{"formula": "chd adsorbed on Ru(0001) precovered with 1.9 chd per nm²", "case": "1.59 nm² cell, chd: 1,3-cyclohexadiene", "xc": "r2SCAN+rVV10//rev-vdW-DF2", "remark": "the same calculation in rev-vdW-DF2 missed its lab check on clean surfaces", "adsorption energy E_ads (negative = bound) [eV]": -2.30}
{"formula": "a-InZnO (In:Zn = 2:1)", "case": "O atom (bonded to 3 In and 1 Zn; 3.16 Å from the defect) at an O vacancy (charge +2; the missing O was bonded to 3 In and 1 Zn; nearest metals In at 2.3 Å, In at 2.5 Å, In at 2.6 Å, In at 2.8 Å and Zn at 2.9 Å)", "xc": "LAK on r2SCAN geometries", "remark": "such values missed their lab check; a learned potential made the glass; includes a lasting rearrangement of the glass", "C_Q (e²qQ/h) of ¹⁷O [MHz]": 1.83}
{"formula": "reaction Ir(MeCp)(cod)* → Ir(cod)* + (MeCp)* on Ir(111) precovered with 5.0 O per nm²", "case": "1.61 nm² cell, cod: 1,5-cyclooctadiene", "xc": "RPBE//rev-vdW-DF2", "remark": "the barrier may be too high, as the path starts above the reactants' lowest state; the saddle is mainly another motion than the bond's breaking; the clean surface's value is doubtful", "change in apparent activation energy relative to the clean surface, both measured from the gas phase [eV]": 0.45}
{"formula": "α-cristobalite SiO2(101) with 4.9 single silanols per nm²", "case": "reaction O-SiH2(SiH3)* + NH3 → O-SiH2(NH2)* + SiH4 (co-reactant's ligand exchange; following O-H* + Si3H8 → O-SiH2(SiH3)* + SiH4; the grafted Si is bonded to one O of the surface), 1.63 nm² cell", "xc": "transition-state theory on HSE06-D3(BJ)//r2SCAN+rVV10 with a CCSD(T) cluster correction", "remark": "r2SCAN+rVV10 missed its lab check on barriers; a higher saddle may lie on the way", "log10 of the rate constant (s⁻¹) for reaction from the adsorbed state at 300 °C": -3.4, "log10 of the rate constant (s⁻¹) for reaction from the adsorbed state at 400 °C": -1.1}